Computed values

At the PBEsol ΔSCF on r²SCAN+rVV10 geometries level, an O atom (in OH; bonded to H, and to 3 Zn of the surface) of reacted HCOOH (split into OH (on Zn) and CHO (on O and Zn)) on (0001)-oriented wurtzite-phase ZnO, surface-hydroxylated to 5.6 bridging OH groups/nm² (adsorbed at an areal density of 0.92/nm²) (remark: the slab has an unscreened polarization field; the slab's own field lowers the top's lines by roughly 0.2 eV against the substrate's; other products may be lower) shows an O 1s BE (vs. E<sub>vac</sub> of the adsorbate-free surface, one-point calibration to experiment) of 534.60 eV and an O 1s chemical shift referenced to the substrate's own O 1s line of 1.08 eV.
According to LAK on r²SCAN geometries, an O atom (bonded to 1 In, 1 Ga and 2 Zn at 1.87 to 2.24 Å) in amorphous 1:3:2 indium-gallium-zinc oxide (pristine structure from quench run 8) (remark: such values missed their lab check; a learned potential made the glass) has a ¹⁷O NMR quadrupolar coupling parameter C_Q of -1.32 MHz.